Simulation summary

We ran DFT (PBE) on a two-dimensional crystal of ordered W0.5Mo0.5O3 (Pmn21, #31) (2 layers) and found that its electron affinity is 7.49 eV.